Computed values

vdW-DF-cx gives TiSi2 (space group Fm-3m) a magnetization M of 0.12 μB/atom. r²SCAN+D4 gives Ga4N3As (space group P3m1, no. 156) (+3% strain applied along the [1-100] axis) a density of states within about 0.2 eV of the Fermi energy of 0.083 states/eV per atom. DFT (PBEsol) predicts that LaIn3 (space group Pm-3m, no. 221) has a K_0 of 60 GPa. DFT (PBE) predicts that In2GaAlS6 (space group P-6m2, no. 187) has an enthalpy of formation of -0.62 eV atom⁻¹. DFT (PBE) predicts that Li2AgBr3 (space group C2/m) (remark: doubtful) has a directional harmonic mean hole mass ⟨1/m_h*⟩⁻¹ of 0.979 m0. DFT (PBE) predicts that IrNiSi4 (space group R-3m) has an enthalpy of formation of -0.37 eV atom⁻¹. Experiment gives SrTiO3 (isometric, Pm-3m) a density of 5.13 g/cm³ (single crystal). DFT (PBEsol) predicts that SrTiO3 (space group P4mm) has a unit-cell parameter a of 3.893 Å, a lattice parameter c of 3.906 Å, a density of 5.146 g cm⁻³, a mean nearest-neighbor separation of 2.079 Å, a shortest Sr–neighbor distance in the first coordination shell of 2.716 Å and a maximum distance from Sr to its first-shell neighbors of 2.799 Å. DFT (PBEsol) predicts that In2NBr (space group R3m) (at 1 GPa) has an average volume per atom of 22.7 Å3/atom. DFT (PBEsol) gives RbZrFeAs2 (space group I-4m2, no. 119) (AFM stacking of FM (110) layers) a magnetization M of 0.00 μB/atom. DFT (PBEsol) gives CdZnO2 (space group P3m1) a lowest ω_opt(Γ) (< 0 if imaginary) of 62.34 1/cm. MACE-MPA-0 (machine-learned potential) predicts that WTiO4 (space group P21/c, no. 14) (remark: without LO-TO splitting) has a highest phonon wavenumber at q = 0 (without LO–TO splitting) of 630 1/cm. DFT (PBE) gives AuZnAl (space group F-43m, no. 216) an average volume per atom of 18.7 Å3/atom. vdW-DF-C09 gives GaSbBr (space group P-3m1, no. 164) (in the GaSbI lattice) a density of states within about 0.2 eV of the Fermi energy of 0.483 states/eV per atom. DFT (PBE) predicts that Y2GeO5 (space group C2/c, no. 15) has an electron band mass of 0.47 m0. In the lab, unstrained ZrO2 (tetragonal, P42/nmc) shows a band gap of 5.8 eV. HSE06@PBE gives t-ZrO2 (ε = +1% along [001], all other strain components zero) a calculated electronic band gap of 6.14 eV. DFT (PBE) predicts that Li2MnCoP2 (space group P-4m2, no. 115) has a unit-cell parameter a of 3.704 Å, a lattice parameter c of 5.888 Å, a density of 3.899 g cm⁻³, a mean nearest-neighbor separation of 2.354 Å, a shortest Li–neighbor distance in the first coordination shell of 2.613 Å and a maximum distance from Li to its first-shell neighbors of 2.757 Å.